Formula & System & Theory & Remark & Result \\
\hline
amorphous phase of In-Ga-Zn-O with 1:1:2 cation stoichiometry & In atom (bonded to 5 O; to 6 O without the defect; 2.95 Å from the defect) at interstitial H (charge -1; as a hydroxyl; nearest metals Zn at 2.5 Å, Zn at 2.6 Å, Ga at 2.7 Å, In at 2.9 Å and Zn at 3.0 Å) & LAK on r2SCAN geometries & such values missed their lab check, which had only other elements; a learned potential made the glass; metals trap two of the electrons, and in HSE06 such forms are almost never as stable as charge +1; includes a lasting rearrangement of the glass & ¹¹⁵In C_Q -237 MHz \\
amorphous In-Zn oxide (In:Zn = 1:2) & In atom (bonded to 5 O; 2.84 Å from the defect) at an O vacancy holding one H (charge +1; as H on metal; the missing O was bonded to 1 In and 3 Zn; nearest metals Zn at 1.7 Å, Zn at 2.0 Å, Zn at 2.3 Å, In at 2.8 Å and In at 3.1 Å) & r2SCAN & such values missed their lab check, which had only other elements; a learned potential made the glass; includes a lasting rearrangement of the glass & ¹¹⁵In C_Q -142 MHz; asymmetry parameter of the nuclear quadrupole interaction 0.89 \\
amorphous In-Ga oxide (In:Ga = 1:2) & In atom (bonded to 5 O; 3.35 Å from the defect) at an O vacancy (charge 0; the missing O was bonded to 2 Ga; nearest metals Ga at 1.6 Å, Ga at 1.7 Å, Ga at 2.6 Å, In at 3.3 Å and In at 3.5 Å) & r2SCAN & such values missed their lab check, which had only other elements; a learned potential made the glass & ¹¹⁵In C_Q 253 MHz; asymmetry parameter of the nuclear quadrupole interaction 0.64 \\
amorphous In-Ga-Zn oxide (In:Ga:Zn = 3:1:1) & In atom (bonded to 5 O at 2.12 to 2.22 Å), defect-free, quenched sample 5 & r2SCAN with semicore states & such values missed their lab check, which had only other elements; a learned potential made the glass & ¹¹⁵In C_Q -217 MHz \\
non-crystalline In-Zn oxide of metal composition In:Zn = 5:1 & In atom (bonded to 5 O; 3.64 Å from the defect) at interstitial H (charge -1; as a hydroxyl; nearest metals Zn at 2.4 Å, In at 2.6 Å, In at 2.6 Å, In at 2.7 Å and In at 2.9 Å) & LAK on r2SCAN geometries & such values missed their lab check, which had only other elements; a learned potential made the glass; metals trap two of the electrons, and in HSE06 such forms are almost never as stable as charge +1; includes a lasting rearrangement of the glass & ¹¹⁵In C_Q 123 MHz \\
amorphous In-Ga-Zn oxide (In:Ga:Zn = 5:1:6) & In atom (with a share of the trapped electrons; neighbours O at 2.06, 2.13 and 2.15 Å; nearest metal In at 2.73 Å; 2.67 Å from the defect) at interstitial H (charge -1; as a hydroxyl; nearest metals Zn at 2.6 Å, In at 2.7 Å, Ga at 2.8 Å, Zn at 2.8 Å and In at 2.8 Å) & HSE06 on r2SCAN geometries & such values missed their lab check, which had only other elements; a learned potential made the glass; it may ionize in a larger cell; metals trap two of the electrons, and in HSE06 such forms are almost never as stable as charge +1; the sign means little, as η is near 1 & ¹¹⁵In C_Q 241 MHz; asymmetry parameter of the nuclear quadrupole interaction 0.96 \\
non-crystalline In2O3 & In atom (with a share of the trapped electrons; neighbours O at 2.03, 2.18 and 2.26 Å; nearest metal In at 2.77 Å; 2.91 Å from the defect) at interstitial H (charge -1; as a hydroxyl; nearest metals In at 2.7 Å, In at 2.8 Å, In at 2.9 Å, In at 3.2 Å and In at 3.7 Å) & HSE06 on r2SCAN geometries & such values missed their lab check, which had only other elements; a learned potential made the glass; metals trap two of the electrons, and in HSE06 such forms are almost never as stable as charge +1 & ¹¹⁵In C_Q -423 MHz; asymmetry parameter of the nuclear quadrupole interaction 0.68 \\
amorphous In-Zn oxide (In:Zn = 2:1) & In atom (bonded to 6 O and 1 H; to 6 O without the defect; 2.37 Å from the defect) at interstitial H (charge -1; as H on metal; nearest metals In at 1.8 Å, In at 2.1 Å, In at 2.4 Å, Zn at 3.0 Å and Zn at 3.1 Å) & r2SCAN & such values missed their lab check, which had only other elements; a learned potential made the glass; usually not the lowest form at this charge; the sign means little, as η is near 1 & ¹¹⁵In C_Q -148 MHz; asymmetry parameter of the nuclear quadrupole interaction 0.91 \\
amorphous In-Ga-Zn oxide (In:Ga:Zn = 4:1:1) & In atom (bonded to 5 O; 3.87 Å from the defect) at interstitial H (charge +1; as a hydroxyl; nearest metals Zn at 2.3 Å, Ga at 2.5 Å, In at 2.6 Å, In at 3.4 Å and In at 3.4 Å) & HSE06 on r2SCAN geometries & such values missed their lab check, which had only other elements; a learned potential made the glass; includes a lasting rearrangement of the glass & ¹¹⁵In C_Q 199 MHz \\
amorphous In-Ga-Zn oxide (In:Ga:Zn = 3:2:1) & In atom (bonded to 5 O; 3.48 Å from the defect) at an O vacancy holding one H (charge -1; as H on metal; the missing O was bonded to 3 In; nearest metals In at 1.9 Å, In at 2.0 Å, In at 2.4 Å, In at 3.0 Å and Ga at 3.5 Å) & r2SCAN & such values missed their lab check, which had only other elements; a learned potential made the glass; metals trap two of the electrons, and in HSE06 such forms are almost never as stable as charge +1 & ¹¹⁵In C_Q -100 MHz; asymmetry parameter of the nuclear quadrupole interaction 0.61 \\
amorphous phase of In-Ga-Zn-O with 2:3:1 cation stoichiometry & In atom (bonded to 6 O; 2.41 Å from the defect) at an O vacancy holding one H (charge -1; as H on metal; the missing O was bonded to 3 In and 1 Ga; nearest metals Ga at 2.0 Å, In at 2.3 Å, In at 2.3 Å, In at 2.4 Å and Ga at 2.8 Å) & HSE06 on r2SCAN geometries & such values missed their lab check, which had only other elements; a learned potential made the glass; it may ionize in a larger cell; metals trap two of the electrons, and in HSE06 such forms are almost never as stable as charge +1; includes a lasting rearrangement of the glass & ¹¹⁵In C_Q 271 MHz \\
non-crystalline In-Ga oxide of metal composition In:Ga = 3:1 & In atom (bonded to 6 O at 2.08 to 2.29 Å), quenched structure 5, no defects & LAK on r2SCAN geometries & such values missed their lab check, which had only other elements; a learned potential made the glass & ¹¹⁵In C_Q 293 MHz \\
amorphous phase of In-Ga-Zn-O with 2:1:3 cation stoichiometry & In atom (bonded to 5 O; to 4 O without the defect; 3.63 Å from the defect) at interstitial H (charge -1; as H on metal; nearest metals Zn at 1.7 Å, Zn at 1.7 Å, Zn at 2.5 Å, Zn at 2.7 Å and In at 3.0 Å) & LAK on r2SCAN geometries & such values missed their lab check, which had only other elements; a learned potential made the glass; usually not the lowest form at this charge; includes a lasting rearrangement of the glass & ¹¹⁵In C_Q -253 MHz \\
low-density amorphous InGaZnO4 (4.75 g/cm³) & In atom (with a share of the trapped electrons; neighbours O at 2.11, 2.13 and 2.13 Å; nearest metal Ga at 2.63 Å; 1.46 Å from the defect) at an O vacancy (charge 0; the missing O was bonded to 2 In and 1 Ga; nearest metals In at 1.5 Å, Ga at 1.7 Å, Zn at 2.5 Å, In at 2.7 Å and Ga at 3.0 Å) & HSE06 on r2SCAN geometries & such values missed their lab check, which had only other elements; a learned potential made the glass; includes a lasting rearrangement of the glass & ¹¹⁵In C_Q -284 MHz; asymmetry parameter of the nuclear quadrupole interaction 0.77 \\
non-crystalline In-Zn oxide of metal composition In:Zn = 1:1 & In atom (bonded to 6 O; 2.70 Å from the defect) at interstitial H (charge +1; as a hydroxyl; nearest metals Zn at 2.2 Å, In at 2.6 Å, In at 2.7 Å, In at 2.7 Å and In at 2.9 Å) & r2SCAN & such values missed their lab check, which had only other elements; a learned potential made the glass & ¹¹⁵In C_Q 167 MHz; asymmetry parameter of the nuclear quadrupole interaction 0.73 \\
non-crystalline In-Ga oxide of metal composition In:Ga = 1:1 & In atom (bonded to 5 O; 2.69 Å from the defect) at two interstitial H from a split H2 (charge 0; as one H on metal and a hydroxyl; the metals nearest to either H are In at 1.8 Å, Ga at 2.3 Å, In at 2.7 Å, In at 2.7 Å and In at 2.8 Å) & HSE06 on r2SCAN geometries & such values missed their lab check, which had only other elements; a learned potential made the glass & ¹¹⁵In C_Q 282 MHz \\